Computed values

| formula | space group | functional | formation energy [eV/atom] |
|---|---|---|---|
| Fe3Al3Si2 | P-1 | r2SCAN | -0.18 |
| Yb5Pt3 | P63/mcm | r2SCAN | -1.07 |
| La2PdPtSb2 | P3m1 | r2SCAN+rVV10 | -1.29 |
| C2H8I3N | Pccn | r2SCAN+rVV10 | -0.26 |